With HSE06, we obtain for Na₂SmBiSe₄ (P2/m, #10) (remark: 4f levels left out) a calculated Eg (with SOC) of 1.78 eV and a calculated direct gap Eg,dir with spin-orbit coupling included of 1.99 eV.